Compound; Space group; Case; Functional; Remark; Result
Gd4MnFe3Si4; I-42m; -; MACE-MPA-0 (machine-learned potential); -; "vt (polycrystal) 2.564 km/s; θD from elastic constants 322.8 K"
H8CdC4N6S4; P-1; -; r²SCAN+D3(BJ); -; "lattice parameter along the a axis 3.996 Å; lattice constant b 7.485 Å; c-axis length 10.03 Å"
Nb3VTe8; -; sheet; BEEF-vdW; not the ground state; "mean density of states in a window of roughly ±0.4 eV centred on EF 0.551 states/eV per atom; spin polarisation near the Fermi level 7.27 %; highest spin magnetic moment among all atomic sites 1.766 μ_B"
Cd2HgSe2Te; Imm2; -; CAM-B3LYP+SOC; -; "computed largest energy gap near the Fermi level 2.691 eV; computed gap between the highest occupied and lowest unoccupied levels 2.691 eV"